[HSE06] tetragonal Ni1 P2 Y1(100) (space group I-4m2, tetragonal), film 5.7 angstroms in thickness: work function Φ = 3.8 eV
[r²SCAN+SOC] hexagonal Ni2 S6 Ta9 (space group P-62m, hexagonal), Se dopant on a S site (Se_{S}) (4-fold site), 5.56% Se doping: electronic DOS in a window of about ±0.4 eV centered on the Fermi energy = 0.425 states/eV per atom
[PBEsol] trigonal C2 Nb3 P2 Ti1 (space group P3m1, trigonal): average volume per atom = 13 Å³/atom
[r2SCAN] monoclinic Al1 H6 I1 O4 (space group C2/c, monoclinic): a-axis length = 9.580 Å, c = 5.192 Å
[LDA] β-barium orthotitanate, Br dopant on an O site (Br_{O}) (site 1 of 4), substituted fraction x = 1/16: net spin magnetisation per cell = 1 μ_B, largest atomic spin magnetic moment = 0.324 μ_B
[PBEsol] Y2RhZn6 (space group P-3m1), (11-20) surface, 5.6 Å film: work function Φ = 4.1 eV
[optPBE-vdW] trigonal Ir2 La3 Pt1 Sn3 (space group P31m, trigonal), Ga dopant on a Sn site (Ga_{Sn}), substituted fraction x = 1/9: electronic DOS in a window of about ±0.4 eV centered on the Fermi energy = 0.537 states/eV per atom
[HSE06] Pt2Pd2Ni5 (space group C2/m), (100) surface, 10.4 Å film: magnetic moment per atom = 0.7 μ_B/atom
[HSE06] hexagonal Cu4 Ga2 Sc1 Zr1(11-20) (space group P-6m2, hexagonal), film 10.4 angstroms in thickness: electronic DOS in a window of about ±0.2 eV centered on the Fermi energy = 0.497 states/eV per atom
[r2SCAN] trigonal Mg5 O8 Zn3 (space group P3m1, trigonal), Ca dopant on a Mg site (Ca_{Mg}) (site 1 of 5), substituted fraction x = 1/15: a-axis length = 3.493 Å, c = 17.13 Å, average distance from the dopant site to its 5 nearest neighbors = 2.223 Å, relative change in mean atomic volume = 1.959 %
[SevenNet-0 (machine-learned potential)] trigonal Ag3 In3 Ni4 (space group P-3m1, trigonal), neutral vacancy on the Ag sublattice (V_{Ag}) (11-fold site), 30-atom host supercell, chemical potentials taken from the elemental phases: E_f = 0.7 eV
[r2SCAN] monoclinic Co2 Fe1 Rh6 Ti3 (space group C2/m, monoclinic) (remark: not the ground state; doubtful: it relaxed to a cell whose proportions differ from the given one's by over 8%): ΔH_mix relative to TiRh2Co (P4/mmm) and TiRh2Fe (P4/mmm) = -3.292 meV/atom, Hill-averaged Poisson ratio = 0.327, polycrystalline longitudinal sound velocity = 5.873 km/s, polycrystalline transverse sound velocity = 2.976 km/s, elastic Debye temperature θ_D = 415.3 K
[HSE06] monoclinic As6 Ga8 P1 Sb1 (space group Cm, monoclinic): ΔE_f = -0.4 eV per atom
[r²SCAN-L] MgCd2S2Te (space group Cm): computed electronic band gap = 1.4 eV
[SevenNet-l3i5 (machine-learned potential)] rhombohedral Ag2 Co1 Se8 Sn3 (space group R-3m, rhombohedral), neutral Se antisite on the Ag site (Se_{Ag}), 28-atom host supercell, chemical potentials taken from the elemental phases: E_f = 1.2 eV
[r2SCAN] orthorhombic Ag2 Al2 La1 (space group Cmme, orthorhombic): electronic DOS in a window of about ±0.4 eV centered on the Fermi energy = 0.548 states/eV per atom
[r2SCAN] Nb6AlGa (space group Pm-3), neutral Nb vacancy, 32-atom cell, from the pure elements: E_f = 2.1 eV
[vdW-DF3-opt1] orthorhombic germanium disulfide (space group Fdd2, orthorhombic): computed largest E_g near the Fermi energy = 2.246 eV, computed energy gap between occupied and unoccupied states = 2.246 eV; vs expt.: GeS2 (amorphous, glass): optical gap 3.2 eV (approximate)
[r2SCAN] rhombohedral Ti2 W3(0001) (space group R-3m, rhombohedral), film 9.1 angstroms in thickness: surface formation energy = 2.8 J/m2
[HISS] tetragonal Ge3 Nb1 Ti4(100) (space group I4/mcm, tetragonal), film 10.0 angstroms in thickness: computed electronic band gap = 0.0 eV
[PBEsol] Ga8Al3 (space group C2/m), neutral Ga interstitial, 44-atom cell: largest host-atom relaxation distance = 1.474 Å
[HSE06] monoclinic In3 O6 Sn2 Ti1 (space group C2/m, monoclinic) (remark: doubtful): spin polarization around the Fermi energy = -14.96 %
[HSE06] Nb2Au, (100) film, about 8 Å thick, with W for the outermost Nb: computed electronic band gap = 0.0 eV
[HSE06] orthorhombic Cd1 Cu2 S4 Si1 (space group Pmn21, orthorhombic), W dopant on a Cd site (W_{Cd}), substituted fraction x = 1/4: substitution energy E_sub = 4.2 eV
[r²SCAN+D3(BJ)-ATM] monoclinic Ga8 N7 P1 (space group Cm, monoclinic), neutral vacancy on the N sublattice (V_{N}) (site 3 of 5), supercell of 32 atoms: computed largest E_g near the Fermi energy = 0.489 eV, computed energy gap between occupied and unoccupied states = 0.000 eV
[B3LYP] θ-Al2O3 (space group C2/m), Mg substituting for Al (6-fold site), 1 in 12 (remark: doubtful: the moment doesn't fit the electron count, so bands are partly filled on this k-mesh): computed largest E_g near the Fermi energy = 6.015 eV, computed energy gap between occupied and unoccupied states = 0.000 eV, net spin magnetisation per cell = 0.750 μ_B, largest atomic spin magnetic moment = 0.140 μ_B; vs expt.: undoped Al2O3 (θ, C2/m): band gap 7.4 eV
[PET-MAD-S 1.6 (machine-learned potential)] monoclinic Ta6 W1 (space group C2/m, monoclinic): compression modulus = 148 GPa
[PET-MAD-S 1.6 (machine-learned potential)] monoclinic Hf2 Mo1 Si2 Ti1 (space group P21/m, monoclinic): min. optical phonon freq. at Γ (imag. as negative) = 88.43 cm⁻¹
[PBEsol] tetragonal zirconium monotelluride (space group P4/nmm, tetragonal) (remark: doubtful: it includes the strain energy of another functional's geometry): ΔE_f = -0.9 eV per atom
[r2SCAN] cubic Fe4 Hf1 Zr1 (space group F-43m, cubic): electronic DOS in a window of about ±0.4 eV centered on the Fermi energy = 0.527 states/eV per atom, spin polarization around the Fermi energy = 0.65 %, largest atomic spin magnetic moment = 2.406 μ_B
[HISS] anti-Th3P4-type Gd4Sb3, Sr dopant on a Gd site (Sr_{Gd}), substituted fraction x = 1/16: electronic DOS in a window of about ±0.4 eV centered on the Fermi energy = 0.266 states/eV per atom, spin polarization around the Fermi energy = 88.22 %, net spin magnetisation per cell = 116 μ_B, largest atomic spin magnetic moment = 7.465 μ_B
[HSE06+D3(BJ)] trigonal S6 Se2 Sn3 Zr1 (space group P3m1, trigonal), P dopant on a S site (P_{S}) (site 4 of 6), substituted fraction x = 1/18: computed largest E_g near the Fermi energy = 0.692 eV, computed energy gap between occupied and unoccupied states = 0.692 eV, net spin magnetisation per cell = 1 μ_B, largest atomic spin magnetic moment = 0.440 μ_B